Computed values

* bare (110)-oriented NiAl surface, ordered monolayer of the phosphonic acid C12H27O3P (R-PO(OH)2 → RPO3* + H2, R = dodecyl): r2SCAN+rVV10 on rev-vdW-DF2 geometries (remark: this kind of calculation missed its lab check; at one density or more, the molecules pull a cation off the surface, and may etch it) packing density with the lowest energy per molecule (out of 3.46 and 4.33) 3.46 molecules/nm²
* unpassivated (110) face of rutile-structured SnO$_2$, ordered monolayer of the thiol C6H6S (R-SH → RS* + H*, R = phenyl, H* on a surface anion): optB88-vdW on rev-vdW-DF2 geometries (remark: this kind of calculation missed its lab check; sensitive to the slab's thickness) packing density with the lowest energy per molecule (out of 2.33, 3.11 and 4.66) 2.33 molecules/nm²
* unpassivated (110) face of rutile-structured TiO$_2$, ordered monolayer of the alcohol C4H10O (R-OH → RO* + H*, R = butyl, H* on a surface anion): rev-vdW-DF2 (remark: this kind of calculation missed its lab check; sensitive to the slab's thickness; at one density or more, not every molecule is bonded to the surface; at one density or more, protons moved, so the layer isn't quite the equation's product) packing density with the lowest energy per molecule (out of 2.61, 3.49 and 5.23) 3.49 molecules/nm²
* Al(111) (clean surface), ordered monolayer of the alcohol C12H26O (R-OH → RO* + ½ H2, R = dodecyl): optB88-vdW on rev-vdW-DF2 geometries (remark: this kind of calculation missed its lab check) packing density with the lowest energy per molecule (out of 3.63, 4.15 and 4.84) 4.15 molecules/nm²
* bare (110)-oriented RuAl surface, ordered monolayer of the thiol C11H22S (R-SH → RS* + ½ H2, R = undec-10-enyl): optB88-vdW on rev-vdW-DF2 geometries (remark: this kind of calculation missed its lab check; r2SCAN+rVV10's magnetism here may be an artefact) packing density with the lowest energy per molecule (out of 3.19, 3.99 and 5.32) 3.99 molecules/nm²